Q: What does r2SCAN+rVV10 give for Li2ZnGaAlS5 (C2)?
A: The volume is 19.5 Å³ per atom.

Task: estimate the r2SCAN+rVV10 result for RbHoCdSe3 (Cmcm).
Answer: shear modulus 18 GPa and Young's modulus 44 GPa

Task: estimate the DFT (r2SCAN) result for K2BeSiS4 (C2).
Answer: volume 24.4 Å³ per atom

Q: What does DFT (r2SCAN) give for ScHf2Pb2N2 (P2/m)?
A: The formation energy is -1.15 eV per atom.

Q: What does r2SCAN+rVV10 give for cesium hexafluorogermanate (Fm-3m)?
A: The density is 4.33 g/cm³, the energy above competing phases is -58 meV/atom and the cohesive energy is 4.28 eV/atom.
When it is measured, the density is 4.1 g/cm³ (I1_1).

Task: estimate the hybrid DFT (HSE06) result for Ba(N3)2 (Fddd).
Answer: theoretical band gap 4.95 eV

Task: estimate the DFT (r2SCAN) result for PdPtCu (P3m1).
Answer: net magnetic moment 0.00 μB per atom

Q: What does DFT (r2SCAN) give for KNbO2 (P63/mmc)?
A: The net magnetic moment is 0.00 μB per atom.